Simulation summary

| formula | case | functional | remark | carrier fraction in layer 1 (counted from the bottom) at 0.3×10¹³ cm⁻² hole doping | carrier fraction in layer 2 (counted from the bottom) at 0.3×10¹³ cm⁻² hole doping | carrier fraction in layer 3 (counted from the bottom) at 0.3×10¹³ cm⁻² hole doping | share of the conduction electrons in layer 1 from the bottom at n2D = 0.3×10¹³ cm⁻² | share of the conduction electrons in layer 2 from the bottom at n2D = 0.3×10¹³ cm⁻² | share of the conduction electrons in layer 3 from the bottom at n2D = 0.3×10¹³ cm⁻² |
|---|---|---|---|---|---|---|---|---|---|
| AbA CaC AbA polytype of 3-layer H-MoTe2 | stacking read from the bottom up, capitals denote anions, electrostatically doped in a symmetric double-gate geometry, carrier temperature 300 K, ions clamped | r2SCAN+rVV10 | not checked against measurements | 0.33 | 0.33 | 0.33 | 0.22 | 0.57 | 0.22 |
| 3-layer stack of InSe in AbbA BccB AbbA stacking | stacking read from the bottom up, capitals denote anions, electrostatically doped in a symmetric double-gate geometry, carrier temperature 300 K, ions clamped | r2SCAN+rVV10 | not checked against measurements | 0.26 | 0.48 | 0.26 | 0.30 | 0.41 | 0.30 |